{"formula": "(001)-oriented Pt5Ni7 surface", "sg": "C2/m", "case": "film thickness 5.5 Å", "xc": "HISS", "remark": "doubtful: the cells may be in different spin or electronic states, so their differences needn't come from the stated change", "E_vac − EF [eV]": 4.74}
{"formula": "(100)-oriented LaCuRhGe2 surface", "sg": "I-4m2", "case": "film thickness 8.4 Å", "xc": "N12", "E_vac − EF [eV]": 3.34}